## CaInSn2N2 (space group P-3m1)
r²SCAN+rVV10 results
shear modulus G: 36 GPa
elastic modulus: 90 GPa

## PtSnTe (space group Pca2_1)
DFT-r2SCAN results
magnetization M: 0.00 Bohr magnetons per atom

## Mg13Ni4VO18 (space group C2/m)
r²SCAN+U results
magnetization M: 0.00 Bohr magnetons per atom

## (121) LaOsO3 surface (space group Pnma)
DFT-r2SCAN results
remark: perhaps lowered by a distortion
specific surface energy: 1.18 J/m2

## Ni5SnBi (space group Cmcm)
DFT-r2SCAN results
V/N: 14.9 Å³ per atom

## MgRuSi (space group Fdd2)
DFT-r2SCAN results
calculated minimum vertical gap between the valence and conduction bands: 1.03 eV

## (110) LiMgCuAl surface (space group F-43m)
DFT-r2SCAN results
work function φ: 3.54 eV

## K8FeSb7S16 (space group P-1)
DFT-HSE06 results
calculated electronic band gap E_g with SOC included: 1.96 eV

## Rb2Mg5B4N8 (space group C2/c)
DFT-HSE06 results
calculated band gap: 3.62 eV

## (111) NiRhAl2 surface (space group Fm-3m), no spin
DFT-PBEsol results
specific surface energy: 1.96 J/m2

## FePd7 (space group I4/mmm)
DFT-r2SCAN results
maximum local moment m_max: 3.58 μ_B
saturation magnetic polarisation J_s: 0.57 T
absolute DOS spin polarization at E_F: 59 %
magnetic energy difference ΔE = E_other − E_FM (lowest-energy other order): 47 meV per magnetic atom

## NaAl3Ge (space group P4/nmm)
r²SCAN+rVV10 results
shear modulus G: 32 GPa
elastic modulus: 81 GPa

## PbSc2O4 (space group Pnma)
DFT-r2SCAN results
V/N: 12.8 Å³ per atom

## Te15SeO48 (space group R-3), (01-15) surface
DFT-r2SCAN results
specific surface energy: 1.30 J/m2

## MoReIr2 (space group Cmcm)
r²SCAN, from the Fermi surface results
average plasma frequency: 5.68 eV

## KNaLi2Ge12P12 (space group Pm)
r²SCAN+rVV10 results
V/N: 21.7 Å³ per atom

## A15 Ta3Sb
DFT-r2SCAN results
weighted surface energy of the Wulff shape: 2.09 J/m2
ECS flatness: 1
Wulff shape elongation: 1
sphericity of the Wulff shape: 0.98
E_form (5 nm NP): 0.129 eV/atom

## Lu8Si4O19 (space group P1)
DFT-r2SCAN results
magnetization M: 0.00 Bohr magnetons per atom

## Ba2InAlO5 (space group P-6m2), ion: O, by: vacancy, directions: 1
HSE06 (on a learned potential's structures, which DFT didn't relax again where its forces were small, with any size correction from that potential's own relaxations, and in HSE06's lattice) results
remark: here with no correction for the supercell's size
O vacancy migration barrier along the lowest-energy path (HSE06): 1.08 eV

## CsZr3Se6 (space group P-31m)
DFT-r2SCAN results
ρ_calc: 4.29 g/cm^3
ΔE vs. competing phases: -8 meV per atom
cohesive energy of the solid: 4.95 eV/atom
DOS(E_F): 0.38 per eV per atom

## ZrSnO3 (space group R-3)
DFT-HSE06 results
calculated band gap: 3.16 eV

## Co2ZrGe (space group P63/mmc)
DFT-r2SCAN results
V/N: 14.5 Å³ per atom

## TlGa9(OH)10F20 (space group P-1), gap: G0W0, wavelength: 589, thickness: 500
DFT-r2SCAN results
calculated Kane parameter E_p for the transition across the lowest direct bandgap: 0.47 eV

## beta-NaFeO2-type magnesium silicon nitride
DFT-r2SCAN results
ρ_calc: 3.15 g/cm^3
ΔE vs. competing phases: -215 meV per atom
cohesive energy of the solid: 5.36 eV/atom
expt.: density = 3.12 g/cm³ (X-ray density, X-ray powder diffraction)

## CaHf4O9 (space group I-4)
DFT-r2SCAN results
shear modulus G: 93 GPa
elastic modulus: 242 GPa

## GeAs2O7 (space group P-1)
r²SCAN+rVV10 results
V/N: 12.8 Å³ per atom

## Sb2SiO5 (space group Cmc2_1), Sn dopant on a Sb site (Sn_Sb)
derived from HSE06, and from the study of a defect (r²SCAN, against HSE06's band edges) results
depth of the dopant acceptor level from the nearest band edge: 1.76 eV

## potassium auride (space group P2_13)
DFT-r2SCAN results
V/N: 31.5 Å³ per atom

## NaZr2N3 (space group C2/m)
DFT-r2SCAN results
calculated band gap: 0.95 eV

## AgBeAuO4 (space group Cmme)
r²SCAN+rVV10 results
ρ_calc: 7.51 g/cm^3
ΔE vs. competing phases: 68 meV per atom
cohesive energy of the solid: 4.12 eV/atom

## CaPbMgWO6 (space group Pc)
DFT-HSE06 results
calculated minimum vertical gap between the valence and conduction bands: 3.76 eV

## Sr2CBi (space group I-42d)
r²SCAN+rVV10 results
magnetization M: 0.00 Bohr magnetons per atom